Simulation summary

[harmonic transition-state theory on rev-vdW-DF2] reaction Mo(CH2CHCH2)Cp(CO)2* + O* → Mo(CH2CHCH2)Cp(CO)* + CO2* on Mo(110) precovered with 4.6 O per nm², simulation cell of 1.75 nm² in the surface plane (remark: this method missed its lab check on clean surfaces' barriers; the barrier may be too high, as the path starts above the reactants' lowest state; may be too fast, as any rise to the separated fragments isn't counted): lg(k_f/s⁻¹) at 200 °C, site-normalised, unit coverages = -14.4, lg(k_f/s⁻¹) at 300 °C, site-normalised, unit coverages = -9.6, lg(k_f/s⁻¹) at 400 °C, site-normalised, unit coverages = -6.2
[harmonic transition-state theory on RPBE//rev-vdW-DF2] the reaction HCOOH* → CHOH* + O* on Rh(111) precovered with 1.9 acac per nm², 1.57 nm² cell, acac: acetylacetonate (remark: the barrier may be too high, as the path starts above the reactants' lowest state): lg(k_fwd/s⁻¹) at 200 °C = -2.5, lg(k_fwd/s⁻¹) at 300 °C = 0.1, lg(k_fwd/s⁻¹) at 400 °C = 2.0, log₁₀(k_−1/s⁻¹), reverse step, per site with θ = 1 for each reacting adsorbate, T = 300 °C = 5.9, decadic logarithm of the reactive sticking coefficient at 300 °C in the absence of blocking by the layer = -17.6
[harmonic transition-state theory on rev-vdW-DF2] splitting of CH2C(C)CH2* into CH2CC* and CH2* on the NiAl(100) surface with aluminum as the outermost layer (remark: this method missed its lab check on barriers): lg(k_fwd/s⁻¹) at 200 °C = -5.3, lg(k_fwd/s⁻¹) at 300 °C = -1.9, lg(k_fwd/s⁻¹) at 400 °C = 0.4, log₁₀(k_−1/s⁻¹), reverse step, per site with θ = 1 for each reacting adsorbate, T = 300 °C = -1.5
[harmonic transition-state theory on r2SCAN+rVV10//rev-vdW-DF2] CH3OH(ads) → CH3O(ads) + H(ads) on Ru(0001) at a CO precoverage of 5.9 nm⁻², simulation cell of 1.02 nm² in the surface plane (remark: the same calculation in rev-vdW-DF2 missed its lab check on clean surfaces' barriers): lg(k_fwd/s⁻¹) at 200 °C = 4.2, lg(k_fwd/s⁻¹) at 300 °C = 5.7, lg(k_fwd/s⁻¹) at 400 °C = 6.8, log₁₀(k_−1/s⁻¹), reverse step, per site with θ = 1 for each reacting adsorbate, T = 300 °C = 0.2